DFT results

compound	symmetry	case	functional	single-atom (Einstein) wavenumber (stiffest axis, with all other atoms held) [cm-1]	single-atom (Einstein) wavenumber (middle axis, with all other atoms held) [cm-1]	single-atom (Einstein) wavenumber (softest axis, with all other atoms held) [cm-1]
wurtzite AlN	P63mc	interstitial N next to interstitial N, charge 0, C1 symmetry, atom: one of the defect's two N, with 1 N and 3 Al as neighbours	r2SCAN	1137	821	433